2H-aluminium nitride, oxygen-vacancy pair (O_N–V_N) | HSE (remark: O_N–v_N(+4) may not be converged) | binding energy of the complex for Fermi energy at the valence band edge (energy cost of separating the pair) -1.34 eV
CaPtSn (Pnma), neutral calcium monovacancy, Ca-rich | r²SCAN | formation energy E_f 2.99 eV
Mg4P6ON12 (211) (I-43m), outermost layer a half layer of N, subsurface 2 P, from the bulk band edges | HSE | EA 2.42 eV
potassium tellurate(IV) (K2TeO3) (P-3), niobium dopant on a tellurium site | r2SCAN with HSE06 band edges | number of unpaired spins in charge state +1 0.00 | number of unpaired spins in charge state 0 1 | number of unpaired spins in charge state -1 0.00